With r2SCAN+D3(BJ), we obtain for a two-dimensional structure of Mg3 O8 Sn5 [Cmm2] (1 layer) an E_f of -1.74 eV per atom.
With LDA, we obtain for a two-dimensional structure of Pt3 Se10 Zr2 [C2/m] (1 layer) a calculated energy gap of 0.68 eV.
Calculations on In1 S2 Se2 Ta2 [Imm2] with PBEsol yield a D(E) averaged from about 0.2 eV below to about 0.2 eV above E_F of 0.384 states/eV per atom, a G_VRH of 30.80 GPa, a Young's modulus E in the Hill approximation of 76.76 GPa, a Poisson's ratio from the Hill-averaged bulk and shear moduli of 0.246, a polycrystalline longitudinal sound velocity of 3.496 km/s and an isotropic aggregate V_S of 2.028 km/s.
Calculations on a (0 0 1) slab of orthorhombic GdTiO3 (5.3 Å film) with PBEsol yield an average nearest-neighbor distance ⟨d_NN⟩ of 1.978 Å, a film thickness t from the outermost nuclear positions of 4.344 Å and a smallest interatomic separation of 1.839 Å.
With OFR2, we obtain for Al1 Cu4 Ti1 [Cmmm] (remark: doubtful: it includes the strain energy of another functional's geometry) an E_f of -0.21 eV per atom.
Calculations on the (010) surface of Sr2Ni2As2N [C2/m] (4.0 Å film) with PBEsol yield a specific surface energy of 0.99 J/m2.
Calculations on Ba2 Pt1 [R-3m] with SevenNet-l3i5 (machine-learned potential) yield an E_f of -0.73 eV per atom.
Calculations on ZrCo2As2 [P4/nmm] with MACE-MPA-0 (machine-learned potential) yield a G_VRH of 42.17 GPa, a Young's modulus E in the Hill approximation of 117.2 GPa, an elastic stiffness constant C11 of 217.5 GPa, an elastic stiffness constant C12 of 140.3 GPa, an elastic stiffness constant C13 of 155.8 GPa and an elastic stiffness constant C33 of 258.1 GPa.